Calculated properties

crystal, symmetry, system, functional, remark, result
Cl₆FeSc, -, "two-dimensional crystal, biaxially strained in plane by +2%", rSCAN, -, maximum spin magnetic moment on a single atom 3.956 Bohr magnetons
trigonal CO₈Ti₃, No. 156, -, GFN1-xTB (tight binding), without LO-TO splitting, highest phonon wavenumber at q = 0 (without LO–TO splitting) 1092 cm-1